First-principles data

Compound, Symmetry, Case, Theory, Remark, Result
CO on non-crystalline HfO2 with 6.7 F per nm², -, "molecular adsorption, coverage 0.84 nm⁻²", ωB97M-V//r2SCAN+rVV10, "not checked against measurements; one small patch, and a learned potential made the glass; the surface is metastable, as it has a lower form", "E_slab+ads − E_slab − E_ads,free -0.55 eV"
Ge3≡Ge• center near the Ge(001)/nitrided GeO2 interface, -, 0.9 Å from interface 2 on the Ge side, HISS, one site in one model; one charge is only metastable; the same calculation in HSE06 failed its lab check on Si and SiC, "trap energy ET − EV for the +1/0 transition, referenced to the Ge valence band -0.25 eV"
gas-phase dissociative electron attachment e⁻ + MoCp2(OH)2 → MoCp(OH)2 + Cp⁻, -, -, PBE0-D3(BJ)//ωB97X-D3(BJ), not checked against measurements; a ground state's spin is unsure, thermodynamic threshold energy at 0 K 0.67 eV
wurtzite Al0.75Sc0.25N alloyed with Y at 2.08% of the cation sites, -, "stress-free, one Al35Sc12YN48 SQS, homogeneous ferroelectric reversal along the path through the layered-hexagonal nonpolar reference", DFT-LDA, not checked against measurements, "polarization switching barrier 84.3 meV per formula unit; ΔE(reversed − initial), same dopant site occupancy 7.9 meV per formula unit"
nitrided SiO2 film on the Si(110) substrate, -, "O atom (bonded to 2 Si at 1.62 to 1.66 Å with an angle of 145°; 3.4 Å from the defect's centre; 0.5 Å into the amorphous SiO2 from the interface) at a Si dangling bond (backed by three Si, a centre of the Pb family) (charge 0; spin moment 1 μB; 1.0 Å into the Si from the interface) in a stack", PBEsol ΔSCF on HSE06 geometries, atoms' shifts narrowly missed their lab check; one small model of the interface, "initial-state (IS) core-level shift ΔEIS of O 1s, with the mean binding energy inside the defect-free amorphous SiO2 taken as zero 0.28 eV; O 1s final-state shift, referenced to the mean peak position in the interior of the pristine amorphous SiO2 -1.00 eV"
gaseous GaMe(NiPr2)⁻, -, "singlet, anion of: (diisopropylamido)(methyl)gallium", ωB97X-D3(BJ), -, zero point energy (ZPE) 6.222 eV
"Ge substituting for In, with H added, near the a-HfO2/a-In2O3 interface", -, 3.1 Å from interface 1 on the amorphous In2O3 side, r2SCAN meta-GGA, one site in one model; shallow levels aren't counted, equilibrium trap charge state with EF at Ev of a-In2O3 4 e; stable charge state with the Fermi level at the conduction band minimum of a-In2O3 2 e
"K/Ta co-substituted Sr3Ti2O7 (Ruddlesden-Popper phase, 2 K replacing Sr and 2 Ta replacing Ti in 2 f.u.)", -, "lowest arrangement found, stress-free, space group C2, the ideal Ruddlesden-Popper cell's axes a ≤ b", DFT-LDA, the same calculation in r2SCAN+rVV10 missed its lab check, "soft-mode frequency (E ∥ a) 39 1/cm; frequency of the b-polarised soft phonon 39 1/cm; soft-mode frequency along the c axis 176 1/cm; fraction of the a-axis ionic permittivity due to the soft mode 0.13; soft-mode dielectric strength normalised to the sum over all polar phonons (E ∥ b) 0.15; soft-mode fraction of the ionic dielectric tensor component ε_ion,cc 0.10"
bare Co(0001), -, "ordered monolayer of the amine C12H27N (R-NH2 → RNH2*, R = dodecyl), 5.44 molecules per nm², 2 per cell", rev-vdW-DF2, not checked against measurements, energy of reaction per attached molecule starting from the unfunctionalised substrate and the gas (negative if downhill) -1.63 eV; SAM formation energy per area vs the unfunctionalized surface and gas-phase precursor (favorable when negative) -8.8 eV/nm²; work function Φ of the uncoated substrate 5.23 eV
zinc-blende GaP, F-43m, "interstitial P, in its lowest form at each charge", HSE06 hybrid DFT, not checked against measurements, acceptor ionization energy (-/0) 1.23 eV; pressure coefficient of ε(0/-1) − EV 1 meV/GPa; rate of change with pressure of EC − ET for the (0/-1) level -21 meV/GPa
"Al,Ge-codoped polar orthorhombic (Pca2_1) HfO2 with Al on 12.5% and Ge on 6.25% of the cation sites and compensating vacancies on 3.12% of the O sites", -, "stress-free, single Hf26Al4Ge2O62 special quasirandom structure, lowest-barrier path found without constraints for polarization reversal in 32 formula units", DFT-LDA, not checked against measurements; the polar phase is strongly distorted, polarization switching barrier 25.4 meV per formula unit
diamond cubic elemental silicon, -, "Hf at an interstitial site (Hf_i), charge 0, spin 1, about C3v symmetry, nucleus: Si with 4 Si at 2.31 to 2.46 Å and 1 Hf at 2.52 Å, 2.52 Å from the atom with the most spin, mean of 3 alike", r2SCAN on HSE06 geometries, the ground state is unsure; sensitive to the k-mesh; the isotropic part lacks core polarization, Fermi-contact hyperfine coupling a for silicon-29 -9.59 MHz; anisotropic ²⁹Si hyperfine constant b (A∥ = a + 2b) -1.34 MHz
"Si DB (back bonds: 2 Si, 1 O) + H near the Al2O3/Si(001) interface", -, "0.6 Å deep in Si, interface 2, bottom Si(001)/Al2O3 interface", HISS, one site in one model; a lower structure may be missing; the same calculation in HSE06 missed its lab check, "hydrogen binding energy (positive when bound, relative to the free atom) for a charge-conserving reaction at q = 0 3.57 eV; E_bind (isolated H atom reference, EF = E_VBM(Si), > 0 if bound) 3.17 eV; E_bind (isolated H atom reference, EF = EV + Eg/2 of Si, > 0 if bound) 3.57 eV; binding energy relative to an isolated H atom with the Fermi level at the Si conduction band minimum (positive = bound) 2.94 eV"
amorphous oxide with a metal composition of In:Ga:Zn = 1:3:6, -, "O atom (bonded to 2 Ga and 1 Zn; 2.63 Å from the defect) at an O vacancy holding one H (charge -1; as H on metal; the missing O was bonded to 2 Ga and 2 Zn; nearest metals Ga at 1.8 Å, Ga at 2.2 Å, Zn at 2.4 Å, Zn at 2.6 Å and Zn at 2.9 Å)", LAK on r2SCAN geometries, "such values missed their lab check; a learned potential made the glass; metals trap two of the electrons, and in HSE06 such forms are almost never as stable as charge +1", ¹⁷O quadrupolar coupling constant C_Q 4.32 MHz
single-layer NbOI2 with the NbOI2 structure, -, "in a form that is antipolar, with alternate rows of cells reversed, on the polar form's lattice", r2SCAN+rVV10, not checked against measurements, total energy minus that of the polar form 0.1 meV per 8-atom cell
adsorbed CF2CO on Ir(211), -, -, optB88-vdW//rev-vdW-DF2, the same calculation in rev-vdW-DF2 missed its lab check, "chemisorption or physisorption energy (negative if bound) -3.28 eV; energy of formation from H2O(g), CH4(g), HF(g) and H2(g) 3.28 eV"
CCC* dissociation into C2* and C* on the Al/Rh-terminated RhAl(110) surface, -, -, r2SCAN+rVV10//rev-vdW-DF2, not checked against measurements, "energy change of the surface reaction, each species adsorbed on its own -0.09 eV"
Cl substituting for Al at the Σ7 (321)[-111] symmetric tilt grain boundary in CsCl-type NiAl, -, one solute atom per 0.92 nm², r2SCAN meta-GGA, not checked against measurements, "Rice-Wang embrittlement energy per solute atom, signed negative for embrittlers and positive for cohesion enhancers, solute at its lowest-energy site on either fracture surface -3.39 eV; areal change in separation energy caused by the solute, for the most favorable site on either fracture surface -0.59 J/m^2; surface binding energy of the solute with respect to a substitutional site in bulk NiAl, most stable site on either fracture surface, negative for binding -5.07 eV"
bixbyite In2O3, Ia-3, "interstitial Al, charge +3, no free-carrier scattering, 1e20 defects/cm³", r2SCAN + T-matrix and Boltzmann transport, this method missed its lab check on dopants that give free carriers; the defect's scattering is probably a little low, mode-averaged phonon-defect scattering rate at 0.5 THz with only the interatomic force constants (IFCs) perturbed 0.22 ns⁻¹; mode-averaged phonon-defect scattering rate at 1 THz with only the interatomic force constants (IFCs) perturbed 4.7 ns⁻¹; mode-averaged phonon-defect scattering rate at 1.5 THz with only the interatomic force constants (IFCs) perturbed 43 ns⁻¹; mode-averaged phonon-defect scattering rate at 2 THz with only the interatomic force constants (IFCs) perturbed 100 ns⁻¹; mode-averaged phonon-defect scattering rate at 3 THz with only the interatomic force constants (IFCs) perturbed 150 ns⁻¹; mode-averaged phonon-defect scattering rate at 4 THz with only the interatomic force constants (IFCs) perturbed 150 ns⁻¹
decomposition of adsorbed W(CO)5 to adsorbed W(CO)4 and adsorbed CO on the W(110) surface, -, -, rev-vdW-DF2, this method puts whole depositions too far uphill, "energy change of the surface reaction, each species adsorbed on its own -0.05 eV"
product complex of the gas-phase silylation Ru(EtCp)2 + SiH4 → Ru(EtCp)(SiH3) + EtCpH, -, singlet; EtCpH: 1-ethylcyclopentadiene, r2SCAN-D4//ωB97X-D3(BJ), not checked against measurements, "H(298 K) − ΣH(free reactants, 298 K) 33.8 kJ/mol"
WSi2, I4/mmm, "dissolved Ti, rich limits set by the pure elements or spontaneous vacancies, ignoring other compounds", RPBE on r2SCAN geometries, the same calculation in r2SCAN missed its lab check; may not be converged with the cell's size; this route is in doubt, "W-rich equilibrium activation enthalpy of diffusion via V_W, with its most stable site as the zero of energy 9.18 eV; activation energy for W-vacancy-mediated diffusion at equilibrium under Si-rich conditions, referenced to the most stable site 8.27 eV"
gas-phase reaction SbH2(SH) → SbH + H2S, -, -, ωB97M(2)//PBE0-D3(BJ), not checked against measurements, ΔrH(298 K) 129.9 kJ/mol
substitutional N on the O site in amorphous In-Zn-O (In:Zn = 1:1), -, "at the oxygen position bound to zinc at 1.92, 1.96 and 2.04 Å and to indium at 2.21 Å before defect formation", HSE06 (relaxed in HSE06), "a learned potential made the glass; not checked against measurements, and a related check on crystals missed; one site in one model; includes a lasting rearrangement of the glass", donor ionization energy (0/+) -0.17 eV; E(-/+) - E_VBM 1.88 eV; E(0/+) - E_VBM 2.17 eV